Simulation summary

AuPd4 in Immm, orthorhombic, (001) slab, 20.8 Å film
functional: PBEsol
density of states within about 0.2 eV of the Fermi level: 1.868 states/eV per atom

BiInO2 in P63/mmc, hexagonal, (10-10) slab, 5.8 Å film
functional: HISS
remark: doubtful
work function: 3.78 eV